## La2O(CN2)2 (C2/c), (20-1) surface, ending in La over N, from the bulk band edges
DFT-HSE06 results
electron affinity: 0.70 eV